At the PBEsol level, a neutral H interstitial in Mg2Rh5NiB2 (P4/mbm) (40-atom cell) shows a DOS near E_F (about ±0.4 eV) of 0.658 states/eV per atom, a spin polarisation of the electronic states near the Fermi level of -18.12 %, a net magnetic moment of the simulation cell (spin only) of 3.431 μ_B and a highest spin magnetic moment among all atomic sites of 0.652 μ_B.

At the r2SCAN+D3(BJ)-ATM level, ZrTaAu8 (Cmmm) shows a DOS near E_F (about ±0.4 eV) of 0.484 states/eV per atom.

According to HISS, Sr substituting for Ca in Ba3Ca (C2/m) (1 in 8) has a DOS near E_F (about ±0.4 eV) of 1.391 states/eV per atom.

At the r²SCAN level, the point defect Sc_Al (site 2 of 5) in Al₃Ti (I4/mmm, no. 139) (x_Sc = 8.33%) shows a DOS near E_F (about ±0.4 eV) of 0.489 states/eV per atom.

At the PBEsol level, NiCo₃Fe₄ (Pmmm, no. 47) shows a DOS near E_F (about ±0.4 eV) of 1.014 states/eV per atom, a spin polarisation of the electronic states near the Fermi level of -68.62 % and a highest spin magnetic moment among all atomic sites of 2.697 μ_B.

According to HSE06, the neutral point defect Al_In in AlInNSb (P3m1, no. 156) (36-atom host supercell) has a DOS near E_F (about ±0.4 eV) of 0.171 states/eV per atom.

According to PBEsol, the point defect Ge_Al in Al₂Ag₆La (P4/mmm, no. 123) (1 out of 8) has a DOS near E_F (about ±0.4 eV) of 0.428 states/eV per atom.

According to HSE06+D3(BJ), Bi substituting for W in NbW2MoS8 (Imm2) (1 in 4) has a DOS near E_F (about ±0.4 eV) of 0.280 states/eV per atom.

According to HISS, A15 CoV₃ (remark: doubtful: the average over energy may be far from the value at the Fermi level itself, and can even change the other way) has a DOS near E_F (about ±0.4 eV) of 0.469 states/eV per atom.

At the r2SCAN+rVV10 level, the neutral point defect V_Ni (12-fold site) in Ni₁₂Zr (I4/mmm, no. 139) (26-atom host supercell) shows a DOS near E_F (about ±0.4 eV) of 1.185 states/eV per atom, a spin polarisation of the electronic states near the Fermi level of -63.33 %, a net magnetic moment of the simulation cell (spin only) of 11.94 μ_B and a highest spin magnetic moment among all atomic sites of 0.677 μ_B.

According to OFR2, the neutral point defect Srᵢ in GaPd₂MgSr (I4̄m2, no. 119) (25-atom host supercell) has a DOS near E_F (about ±0.4 eV) of 0.446 states/eV per atom.

According to optPBE-vdW, TiRh3 (Pm-3m) has a DOS near E_F (about ±0.4 eV) of 0.935 states/eV per atom.